Calculated properties

Q: What does RPBE//r²SCAN+rVV10 give for the reaction H2S(g) → S(surface) + H2(g) on S-covered Mo(211) at a coverage of 1.0 S atoms/nm², starting from the clean surface (0.97 nm² cell) (remark: r2SCAN+rVV10 missed its lab check; r2SCAN+rVV10's magnetism here may be an artefact)?
A: The mean reaction energy between zero coverage and this coverage is -2.24 eV.

Task: estimate the DFT-r2SCAN result for Hf_Al-Y_Al in alpha-Al2O3 (space group R-3c) (charge -1).
Answer: QTAIM charge of a single Al atom 2.6 Å away from the defect centre 2.51 e, QTAIM charge of a single O atom 2.8 Å away from the defect centre -1.63 e, QTAIM charge of a single O atom 2.9 Å away from the defect centre -1.60 e, QTAIM charge of a single O atom 3.0 Å away from the defect centre -1.62 e, QTAIM charge of a single O atom 3.2 Å away from the defect centre -1.61 e and QTAIM charge of a single O atom 3.4 Å away from the defect centre -1.64 e

Task: estimate the CCSD(T)//ωB97X-D3(BJ) result for the gas-phase dissociative ionization e⁻ + SiF2(NHtBu) → SiF(NHtBu) + F⁺ + 2 e⁻ (remark: not checked against measurements).
Answer: minimum energy thermochemically required for the reaction at 0 K 21.84 eV

Task: estimate the PBEsol ΔSCF on r²SCAN+rVV10 geometries result for a surface In atom (bonded to 3 P, and to N of the adsorbate; 0.3 Å below the adsorbate-free surface's top heavy atom; one of 2 alike) beside the adsorbed product of the step N2H4 → NHNH2* + H* (N2H4 dissociates at a bond to H) on bare InP(110) surface (coverage 0.68 per nm²) (remark: its lab check passed, but had no case like this; its calibration, in a metal, may not carry over; the product may have lower forms).
Answer: In 3d5/2 core ionization energy (relative to the vacuum level of the surface with no adsorbate, calibrated using one experimental peak) 449.03 eV

Q: What does r²SCAN on r²SCAN+rVV10 geometries give for an In atom (bonded to 4 W of the surface) of reacted InCl3 (split into In (on W) and 3 × Cl (on W)) on clean W(110) (coverage 0.88 per nm²) (remark: other products may be lower)?
A: The Bader effective charge of indium in the ground state is 0.11 e, the net Bader charge of the core-ionized indium atom, core-hole charge included is 0.03 e and the Bader electrons gained by the adsorbate upon core-hole creation (overestimates the charge transfer) is 1.06.

Task: estimate the DFT-HSE06 result for a Se_O center in MgAl2O4 spinel (space group Fd-3m).
Answer: d_NN(Se–O) at q = +4 1.81 angstrom, off-center distance of the Se dopant, charge state +4 1.26 angstrom, d_NN(Se–O) at q = +2 1.92 angstrom, off-center distance of the Se dopant, charge state +2 0.65 angstrom, d_NN(Se–Al) at q = +1 2.37 angstrom and off-center distance of the Se dopant, charge state +1 0.57 angstrom

Task: estimate the RPBE on rescaled r²SCAN geometries result for Cl_i diffusion in WN (space group Pm-3m) (at rest Cl takes a site of N and pushes that atom out) (remark: not checked against measurements; the lowest interstitial has a host atom off its site, which may take a high barrier to reach; in the undisturbed crystal it would dissolve less, bind to vacancies much more strongly and perhaps move faster; a lower path may have been missed).
Answer: migration barrier for 3D diffusion without ZPE correction 5.08 eV and 3D diffusion barrier with r2SCAN zero-point correction 5.06 eV

Q: What does binary-encounter-Bethe (BEB) theory on G0W0 levels//ωB97X-D3(BJ) give for gaseous Al(vinyl) (name: vinylaluminium) (remark: not checked against measurements)?
A: The 70 eV total electron ionisation (EI) cross-section is 9.15 Å², the 100 eV total electron ionisation (EI) cross-section is 8.48 Å², the 200 eV total electron ionisation (EI) cross-section is 6.30 Å², the 500 eV total electron ionisation (EI) cross-section is 3.52 Å² and the 1000 eV total electron ionisation (EI) cross-section is 2.09 Å².

Q: What does transition-state theory on r²SCAN+rVV10 give for a single Ge adatom on bare CoSi2(111), ending in a Si-Co-Si trilayer (remark: this method missed its lab check on barriers)?
A: The adatom hop rate per path along the easy diffusion direction at 25 °C is 62 s⁻¹, the adatom hop rate per path along the easy diffusion direction at 100 °C is 8400 s⁻¹, the adatom hop rate per path along the easy diffusion direction at 250 °C is 2.2e+06 s⁻¹ and the adatom hop rate per path along the easy diffusion direction at 400 °C is 5e+07 s⁻¹.

Q: What does HSE06-D3(BJ)//r²SCAN+rVV10 give for the reaction Ga(C2H5)3(g) → Ga(C2H5)2* + C2H5* (dissociative adsorption) at two atoms of one trimer (bare As and bare As) on clean GaAs(111)B-2×2 (1.66 nm² cell) (remark: not checked against measurements; other bonds change too)?
A: The product energy referenced to the separated reactants is -0.46 eV.

Q: What does HSE06 on r²SCAN geometries give for an O atom (bonded to 1 In and 2 Ga; 3.36 Å from the defect) at an O vacancy (charge +2; the missing O was bonded to 1 In and 2 Ga; nearest metals In at 2.3 Å, Ga at 2.3 Å, Ga at 2.4 Å, In at 2.9 Å and In at 3.4 Å) in amorphous phase of In-Ga-Zn-O with 3:2:1 cation stoichiometry (remark: such values missed their lab check; a learned potential made the glass; includes a lasting rearrangement of the glass)?
A: The NQCC C_Q for ¹⁷O is 5.76 MHz.

Q: What does rev-vdW-DF2 give for CF2CCHCCF adsorbed on the Al/Cu-terminated (101) surface of θ-CuAl2 (remark: this method missed its lab check)?
A: The adsorbate binding energy (negative = attractive) is -3.83 eV and the formation energy w.r.t. HF(g) + CH4(g) + H2(g) is 8.83 eV.

Q: What does RPBE on r²SCAN+rVV10 geometries give for one Cs atom on free-standing monolayer 1H-MoSe2 with O in place of one Se of the upper face (remark: the same calculation in r2SCAN+rVV10 missed its lab check)?
A: The depth of the deepest binding site below the free-atom energy (positive if bound) is 1.47 eV, the saddle-point energy for permeation relative to the free atom is 8.92 eV, the energy at the most stable site relative to an adatom on the pristine sheet is -0.47 eV and the ΔE_TS for passing through the sheet (ref. adatom on pristine sheet) is 9.92 eV.

Task: estimate the PBEsol on rescaled r²SCAN geometries result for I trapped at a vacancy of N in Ti2N (space group P42/mnm) (I next to 8 Ti and 3 N, host Ti displaced off the lattice sites, including the vacancy's formation, I taken from HI with release of H2, removed N referred to the pure element) (remark: not checked against measurements).
Answer: solution energy without ZPE correction 9.73 eV and solution energy including r2SCAN zero-point energy 9.76 eV

Q: What does optB86b-vdW on r²SCAN geometries give for Fe_i diffusion in IrO2 (space group P42/mnm) (remark: not checked against measurements)?
A: The diffusion barrier along [001] is 0.34 eV, the activation energy for migration in three dimensions is 1.92 eV and the formation energy of the highest transition state for Fe migration, referenced to bulk Fe is 2.56 eV.

Q: What does PBEsol ΔSCF on r²SCAN geometries give for O_P-V_Ga in zinc blende GaP (charge -2, atom: P with 3 Ga at 2.31 to 2.32 Å, 2.1 Å from the defect) (remark: such values missed their lab check, which had only other elements; one k-point can split like atoms by about 0.3 eV)?
A: The ΔE_B(P 2p) relative to the perfect crystal is -1.30 eV.